DFT results

Sn6Ge3Pb2Si in C2 | WC (remark: doubtful: it includes the strain energy of another functional's geometry) | enthalpy of mixing ΔH<sub>mix</sub> from the P-4m2 end members Sn<sub>2</sub>GeSi and Sn<sub>2</sub>GePb 6.111 meV atom⁻¹